DFT results

[r²SCAN] Ba4ZnBi5 (C2/m) (remark: doubtful: the cell and its end members may not have kept one structure): enthalpy of mixing ΔH_mix from the Immm end members Ba2Zn3 and Ba2Bi3 = -34.46 meV/atom